First-principles data

Formula & Space group & System & Method & Result \\
\hline
cubic PtLi$_7$ & Fm-3m & - & rMS-RPBEl & density of states within about 0.2 eV of the Fermi level 0.340 states/eV per atom \\
orthorhombic Sn$_4$CSi$_3$ & Amm2 & under biaxial strain of +0.5% in the (001) plane & GFN1-xTB (tight binding) & volume 23 Å³ per atom \\